Calculated properties

Formula  Space group  Case  Method  Result
HfGeSeTe3  #36  -  WC  calculated Eg^dir 0.560 eV
CuWS4  #13  at 2 GPa  r2SCAN  unit cell dimension a 5.264 Å; b lattice parameter 6.947 Å; c-axis length 5.871 Å; density 5.812 g cm⁻³; mean nearest-neighbor separation 2.291 Å; shortest bond length from Cu to its first coordination sphere 2.331 Å
Ca2NiN2  #12  -0.5% uniaxial strain along [010]  r2SCAN+rVV10  density of states within about 0.2 eV of the Fermi energy 0.257 states/eV per atom; energy difference ΔE with respect to the unstrained lattice 0.220 meV/atom; axial stress under uniaxial loading (tensile positive) -0.942 GPa
La3Cd2Sn2  Immm  -  vdW-DF  density of states within about 0.2 eV of the Fermi energy 0.966 states/eV per atom